Calculated properties

1. Zn2N (P42/mnm): GGA-PBEsol formation energy per atom 0.32 eV per atom
2. MgHg2S3 (Cm): r2SCAN meta-GGA formation energy per atom -0.70 eV per atom
3. Au2Ag2In (C2/c): r2SCAN meta-GGA formation energy per atom -0.13 eV per atom
4. ordered Pb2ZnSe2.5Te0.5 (P-3m1): r2SCAN meta-GGA formation energy per atom -0.55 eV per atom